{"formula": "intermetallic LuRuIn5", "sg": "P4/mmm", "xc": "PET-MAD-S 1.6 (machine-learned potential)", "bulk modulus B [GPa]": 77}
{"formula": "rhombohedral trinickel carbide", "case": "ε_[11-20] = +2%, uniaxial", "xc": "HSE06", "calculated E_gap [eV]": 0.00}
{"formula": "Ti3GeO8", "sg": "C2/m", "xc": "HSE06", "calculated E_gap [eV]": 3.01}
{"formula": "ordered Ge0.625Si0.375", "sg": "Cm", "xc": "PET-OMat-S (machine-learned potential)", "remark": "without LO-TO splitting", "highest optical phonon frequency at Γ [cm⁻¹]": 393}
{"formula": "intermetallic W4Nb3Mo", "sg": "Cm", "case": "-0.75% (001) biaxial strain", "xc": "PET-MAD-S 1.6 (machine-learned potential)", "strain energy per atom [meV atom⁻¹]": 1.694, "direction-averaged in-plane stress σip (positive for tension) [GPa]": -2.228}
{"formula": "H4PbNCl3", "sg": "R3", "case": "at a pressure of 12 GPa", "xc": "PBEsol", "static dielectric constant κ": 8.9}
{"formula": "TaW3C2N2", "sg": "P3m1", "xc": "MS0", "remark": "doubtful: it includes the strain energy of another functional's geometry", "E_f [eV atom⁻¹]": -0.08}
{"formula": "NiTa", "sg": "P4/nmm", "xc": "SevenNet-l3i5 (machine-learned potential)", "modulus of rigidity (Hill average) [GPa]": 46.05, "Young's modulus (Voigt–Reuss–Hill average) [GPa]": 130.0, "elastic modulus C11 [GPa]": 270.6, "elastic modulus C12 [GPa]": 241.2, "elastic modulus C13 [GPa]": 222.2, "elastic modulus C33 [GPa]": 305.7}
{"formula": "BaMgGaSn2", "sg": "I-4m2", "xc": "PBEsol", "electron-phonon resistivity at 300 K [μΩ cm]": 54.6}
{"formula": "sodium titanium bismuth oxide (NaTi2BiO6)", "sg": "R3", "xc": "r2SCAN", "V/N [Å3/atom]": 11.7}
{"formula": "ordered Ti0.5Zr0.5NbSi", "sg": "I4mm", "xc": "HSE06", "E_f [eV atom⁻¹]": -0.73}
{"formula": "Zn3Cd3S2Te4", "sg": "Cm", "xc": "PBEsol", "bulk modulus B [GPa]": 50}
{"formula": "Mg2Al2S2Se3", "sg": "P-3m1", "xc": "rVV10", "V/N [Å3/atom]": 22.6}
{"formula": "ordered NaBa0.25Sr0.75As", "sg": "P-43m", "xc": "r2SCAN+SOC", "V/N [Å3/atom]": 32.0}
{"formula": "lithium silver indium chloride (LiAgInCl3)", "sg": "Imm2", "xc": "MACE-MPA-0 (machine-learned potential)", "remark": "doubtful: the cell and its end members may not have kept one structure", "mixing energy relative to Li2InCl3 and Ag2InCl3 in the Immm structure [meV atom⁻¹]": 4.735}
{"formula": "CrB-type scandium monosilicide", "case": "at a pressure of 7.5 GPa", "xc": "PBEsol", "density of states within about 0.2 eV of the Fermi energy [states/eV per atom]": 0.497, "mean magnitude of the group velocity on the Fermi surface [10⁵ m/s]": 4.443}